DFT results

Q: What does HSE06 + one-dimensional multiphonon theory give for the Vac_N–Si_Al complex in AlN (aluminium nitride) (spin magnetic moments of 1 and 0 μB in charge states -1 and -2, respectively, metastable in charge state -2) (remark: one charge is never the lowest (negative U); depends on where the coupling is taken; such values missed their lab check badly, and real capture can be far faster)?
A: The direct multiphonon capture cross-section at 300 K (electron capture at charge -1) is 1e-20 cm², the direct multiphonon capture cross-section at 150 K (electron capture at charge -1) is 2e-21 cm², the direct multiphonon capture cross-section at 450 K (electron capture at charge -1) is 2.4e-20 cm², the direct multiphonon capture coefficient at 300 K (electron capture at charge -1) is 2.2e-13 cm³/s and the activation energy of the capture cross-section near 300 K (electron capture at charge -1) is 0.06 eV.

Q: What does r²SCAN + one-dimensional multiphonon theory with HSE06 coupling give for the Si_Ga–N_O complex in monoclinic InGaZnO4 (indium gallium zinc oxide) in P2/m, monoclinic (cation-ordered structure, O site coordinated by 2 Ga + 2 Zn (mean distance 2.03 Å), total magnetic moment 1 μB for q = +1 and 0 μB for q = 0) (remark: near or past the s-wave limit, so it only shows fast capture; such values missed their lab check badly, and real capture can be far faster)?
A: The direct multiphonon capture cross-section at 300 K (hole capture at charge 0) is 2.9e-14 cm².

Q: What does HISS + one-dimensional multiphonon theory with HSE06 coupling give for Cr_Ti in anatase titanium(IV) oxide (total magnetic moment 1 μB for q = +3 and 2 μB for q = +2) (remark: the same atoms are lower as another defect; the spin is unsure; the host also self-traps holes; such values missed their lab check badly, and real capture can be far faster)?
A: The direct multiphonon capture cross-section at 300 K (hole capture at charge +2) is 1.4e-18 cm².

Task: estimate the HISS + one-dimensional multiphonon theory with HSE06 coupling result for the O_i–C_i complex in 4H-carborundum (spin magnetic moments of 0 and 1 μB in charge states 0 and -1, respectively, metastable in charge state 0) (remark: such values missed their lab check badly, and real capture can be far faster).
Answer: direct multiphonon capture cross-section at 300 K (electron capture at charge 0) 1.4e-18 cm²

Task: estimate the r²SCAN + one-dimensional multiphonon theory with HSE06 coupling result for the C_i–Al_Si complex in Si (elemental silicon) (spin magnetic moments of 1 and 0 μB in charge states 0 and -1, respectively, metastable in charge state 0) (remark: other routes probably dominate; such values missed their lab check badly, and real capture can be far faster).
Answer: direct multiphonon capture cross-section at 300 K (electron capture at charge 0) 8.2e-17 cm²

Q: What does r²SCAN + one-dimensional multiphonon theory with HSE06 coupling give for Bi_Zr in m-zirconium oxide (total magnetic moment 0 μB for q = +1 and 1 μB for q = 0) (remark: one charge is never the lowest (negative U); the host also self-traps holes; other routes probably dominate; depends on where the coupling is taken; such values missed their lab check badly, and real capture can be far faster)?
A: The direct multiphonon capture cross-section at 300 K (hole capture at charge 0) is 7.2e-18 cm².

Task: estimate the r²SCAN + one-dimensional multiphonon theory with HSE06 coupling result for the Vac_Ga–Ca_Ga complex in GaN (gallium mononitride) (spin magnetic moments of 1 and 2 μB in charge states -1 and -2, respectively, metastable in charge state -2) (remark: one charge is never the lowest (negative U); the pair isn't bound at some charges; one charge would lose its carrier to a band; from an extrapolated curve; other routes probably dominate; such values missed their lab check badly, and real capture can be far faster).
Answer: direct multiphonon capture cross-section at 300 K (hole capture at charge -2) 1.6e-22 cm²